We ran r²SCAN on La₈Co₂Ni (Cm, no. 8) and found that its formation energy from the elements is 0.0 eV per atom.